Calculated properties

DFT (r2SCAN) gives a neutral vacancy on the Mg sublattice (VMg) in MgNi3B2 in P6422 (Mg-rich) an unrelaxed formation energy E_f of 2.08 eV and a change in net magnetic moment of 0.0 μ_B. DFT (r2SCAN) predicts that the (101) surface of Bi2O3 in P-421c (ending in Bi over O) has a surface energy σ of 0.4 J/m2. DFT (r2SCAN) gives the (011) surface of Na2TmWO4(PO4) in Ibca (ending in Na over Tm, from the bulk band edges) (remark: 4f levels left out) an ionization energy of 6.4 eV. r²SCAN+rVV10 with HSE06 band edges predicts that a vacancy on the P sublattice (VP) in P2S7 in P21/c (site 4e at 0.34 0.71 0.82) (remark: From another starting structure this defect rearranged the whole cell, so a lower form exists, its energies are upper limits, and its levels may be wrong) has a (+/0) thermodynamic transition level above the valence band edge of 1.26 eV, a donor ionization energy (+/0) of 1.71 eV, an acceptor ionization energy (0/−) of 1.53 eV and a (0/−) thermodynamic transition level below the conduction band edge of 1.43 eV. DFT (r2SCAN) gives a (10-1)-oriented surface of Ir3Si5 in P21/c (outermost layer 4 Si, subsurface Ir) a computed surface band gap of 0.00 eV. hybrid DFT (HSE06) gives a (111)-oriented surface of CdAl4O7 in C2/c (outermost layer Cd, subsurface Al, from the bulk band edges) an electron affinity χ of 3.8 eV. DFT (r2SCAN) predicts that a (100)-oriented surface of YWN3 in P21/m (outermost layer N, subsurface Y) has a surface energy σ of 1.4 J/m2. DFT (r2SCAN) predicts that a (110)-oriented surface of ZnTa2N4 in Fd-3m (outermost layer half a plane of N, subsurface half a plane of Ta, half a plane of N and ZnTaN2, from the bulk band edges) has an ionization energy of 5.5 eV. RPA+ on HSE06's orbitals predicts that Ru hopping between interstitial positions in monoclinic HfO2 (q=+1, unpaired electrons: 1) (remark: this method missed its lab check) has a diffusion barrier in the (1 0 0) plane of 3.49 eV. r²SCAN with HSE06 band edges gives Ca on Cu's site in CaCuP in P63/mmc (in the growth that favours it most) a formation energy with the Fermi level at midgap of 2.56 eV. hybrid DFT (HSE06) gives substitutional N on the O site adjacent to a vacancy on the O sublattice (NO–VO) in bixbyite In2O3 in Ia-3 a total magnetisation (charge state +1) of 0 μ_B. DFT (r2SCAN) gives Ba2ZnN2 in I4/mmm a distance to the convex hull of 0.0 meV/atom, an E_coh of 3.64 eV/atom and a theoretical density of 5.43 g/cc. r²SCAN with HSE06 band edges gives substitutional Ni on the vanadium site (Ni_V) in Bi4V2O11 in P-1 (in the growth that favours it most) a formation energy with the Fermi level at midgap of 1.61 eV. r²SCAN+rVV10 predicts that a (103)-oriented surface of C9H7BrCuN3O2 in P-1 (outermost layer 2 H (out of C3H2), subsurface O (out of O2NH), C2NHBr (out of C3N2HBr), half a plane of C, CN (out of C3N2HBr), ONH (out of O2NH), 3 C (out of C3H2) and CuH) has an energy of occupied surface states above the valence band maximum of 0.20 eV and a direction-averaged surface stress (tensile positive) of 0.0 N/m. r²SCAN with HSE06 band edges gives an In antisite on the As site (InAs) in Li4InAsO6 in C2 a photoluminescence linewidth at 300 K for recombination of a conduction-band electron with the defect in charge state -1 of 0.73 eV. r²SCAN+rVV10 with HSE06 band edges predicts that an In self-interstitial (In_i) in SrIn2S4 in Fddd (remark: further charges may be stable) has an unpaired electron count at charge +3 of 0.00, an unpaired electron count at charge +2 of 1 and an unpaired electron count at charge +1 of 0.00. r²SCAN with HSE06 band edges predicts that Co on Zn's site in CaZn2As2 in P-3m1 (in the growth that favours it most) has a formation energy with the Fermi level at midgap of 0.24 eV. r²SCAN+rVV10 with HSE06 band edges gives a Se self-interstitial (Se_i) in BaB2Se4 in Cccm (in the growth that favours it most) a formation energy at the VBM for charge state +2 of -0.34 eV, a formation energy at the VBM for charge state +1 of 0.41 eV, a formation energy at the VBM for charge state 0 of 0.87 eV, a formation energy at the VBM for charge state -1 of 3.15 eV and a formation energy at the VBM for charge state -2 of 6.00 eV. DFT (r2SCAN) predicts that a (130)-oriented surface of BiCd2O2(AsO4) in Cmc21 (outermost layer CdO, subsurface O) has a surface relaxation Δz of the outer Cd atoms (relative to the slab center, outward positive) of -0.44 Å and a surface relaxation Δz of the outer O atoms (relative to the slab center, outward positive) of -0.19 Å. r²SCAN+rVV10 with HSE06 band edges gives substitutional Tb on the Cd site (TbCd) in CdIn4As4Se in R3m (in the growth that favours it most) a formation energy with the Fermi level at midgap of 0.97 eV. DFT (r2SCAN) gives a (110)-oriented surface of LaAl3O6 in C2/c (outermost layer O, subsurface LaAlO2) a surface energy σ of 1.3 J/m2. DFT (r2SCAN) predicts that a (001)-oriented surface of La3Pt4Ga4 in Immm (outermost layer LaPt2, subsurface La) has a vacuum work function of 3.5 eV. r²SCAN with HSE06 band edges predicts that H at an interstitial site (H_i) in Ca2Sb2O7 in Imma (in the growth that favours it most) (remark: further charges may be stable) has a formation energy at the VBM for charge state +1 of -2.01 eV. r²SCAN+rVV10 with HSE06 band edges predicts that H at an interstitial site (H_i) in Mg2Cd3TeS4 in I-4m2 (in the growth that favours it most) has a formation energy with the Fermi level at midgap of 1.70 eV.